Calculated properties

NaTbO2 (I41/amd), +1% biaxial strain in the (001) plane; PBEsol+SOC; net spin moment: 1.48 μB/atom
Fe6Co2NiSi3 (Imm2); HSE06; net spin moment: 1.50 μB/atom
FeMn$_2$Pt$_2$Ni$_4$ (Immm); HSE06 (remark: not the ground state; doubtful: it relaxed to a cell whose proportions differ from the given one's by over 8%); net spin moment: 1.73 μB/atom
V4Se3S5 (Cm); r2SCAN+D3(BJ); net spin moment: 0.34 μB/atom
VPd$_5$ (Cmmm); HSE06; net spin moment: 0.27 μB/atom
tetragonal Mn$_3$Ga, -2% uniaxial strain along [001]; optB88-vdW; net spin moment: 0.43 μB/atom; vs expt.: unstrained Mn3Ga (D022, I4/mmm): saturation moment per atom = 0.26 μB
PtNi (R-3m), +0.5% biaxial strain in the (11-20) plane; r2SCAN; net spin moment: 0.57 μB/atom; vs expt.: unstrained PtNi (disordered, Fm-3m): saturation moment per atom = 0.25 μB (disordered, vibrating sample magnetometer)
TiCo$_4$Au (F-43m); r2SCAN (remark: doubtful); net spin moment: 0.99 μB/atom
CaZrCo$_2$ (P4/mmm), on the lattice of CaZrIr2; HSE06; net spin moment: 0.46 μB/atom
L12 PtNi$_3$ (Pm-3m), +2% biaxial strain in the (110) plane; r2SCAN; net spin moment: 0.72 μB/atom; vs expt.: unstrained PtNi3 (Cu3Au type (L1_2), ordered, Pm-3m): saturation moment per atom = 0.38 μB (annealed, ordered; extrapolated to 0 K)
LiMn2IO6 (R3); r2SCAN; net spin moment: 0.20 μB/atom
FeIr$_2$Rh (I-4m2), at 2 GPa; HISS; net spin moment: 1.01 μB/atom
TiPd$_3$Zn$_2$ (P4/mmm); LDA; net spin moment: 0.00 μB/atom
Sr$_6$AlFeO$_2$ (Fm-3m); LDA; net spin moment: 0.00 μB/atom
TiMn$_2$Ga (Fm-3m), +2.4% biaxial strain in the (001) plane, other dimensions held; MGGAC (remark: doubtful); net spin moment: 1.32 μB/atom
Ti$_3$V$_2$CrN$_6$ (C2/m); r2SCAN+rVV10; net spin moment: 0.38 μB/atom
chromium disilicide (P4/mmm); OFR2 (remark: not the ground state); net spin moment: 0.58 μB/atom
Pd$_2$Ni (I4/mmm), +3% uniaxial strain along [001]; PBEsol; net spin moment: 0.46 μB/atom
FeAl$_2$ (Fmmm); PBEsol; net spin moment: 0.00 μB/atom
RhPdAg4 (Pmmm); PBEsol+SOC; net spin moment: 0.10 μB/atom
Co$_2$FePd$_5$ (I4/mmm); PBEsol+SOC; net spin moment: 1.09 μB/atom
MnRuPtAl (F-43m); LDA; net spin moment: 1.00 μB/atom
Heusler MnFe$_2$Ga; LAK (remark: not the ground state); net spin moment: 2.25 μB/atom
vanadium diselenide (P6$_3$mc); rVV10+SOC; net spin moment: 0.25 μB/atom